1. ScAgZnGa (F-43m): r2SCAN color coordinate L* 78, CIELAB a* (+ red, − green) 1, colour coordinate b* 10, CIELAB chroma C* 10
2. Ag4TeS4 (I4/m): r2SCAN volume 23.8 Å³/atom